DFT results

DFT (r2SCAN) predicts that Ag₃In₄O₈ [R3̄m] has a computed Eg of 0.00 eV.

hybrid DFT (HSE06) predicts that Cs2Mg3HfSe6 [P21/c] has a computed Eg of 2.70 eV.